{"compound": "Mg2N2Sr", "space_group": "P6_3/mmc, hexagonal", "system": "start: r²SCAN", "method": "G0W0 from r²SCAN", "lowest direct Eg^QP (G0W0 from r2SCAN) [eV]": 2.98, "smallest vertical gap minus band gap by single-shot GW on r2SCAN orbitals [eV]": 0.00}